Simulation summary

amorphous HfO2 with 6.7 OH per nm², N atom (bonded to 2 C and Zr; one of 2 alike) of intact adsorbed ZrCp(NMe2)3, coverage 0.84 per nm²; r2SCAN ΔSCF on r2SCAN+rVV10 geometries (remark: not checked against measurements; one small patch, and a learned potential made the glass; a bond of the surface opens); core-level N 1s binding-energy shift (relative to N bonded to 2 C and Zr in gaseous ZrCp(NMe2)3, a mean over 3 such atoms): -0.83 eV; initial-state part of the N 1s shift (relative to N bonded to 2 C and Zr in gaseous ZrCp(NMe2)3, a mean over 3 such atoms): -0.01 eV; final-state (screening) part of the N 1s shift (relative to N bonded to 2 C and Zr in gaseous ZrCp(NMe2)3, a mean over 3 such atoms): -0.82 eV